ZrO2:Gd (Pca2₁, 12.5% cation-site substitution, 3.12% of O sites vacant for charge balance), -2% biaxial strain relative to the polar phase's (001) plane, lowest-energy orientation for this phase, one Zr28Gd4O62 SQS cell by HSE06 on r²SCAN+rVV10 geometries (remark: not checked against measurements) → total energy referenced to the monoclinic film 12.2 meV per formula unit